Computed values

At the HSE06@PBE level, HgP<sub>4</sub>(010) in No. 14 (thickness t = 13.0 Å) shows an electron affinity χ of 4.15 eV. According to DFT (r2SCAN), SiGe(10-10) in No. 166 (5.7 Å film with H-terminated surfaces) has an electron affinity χ of 3.27 eV.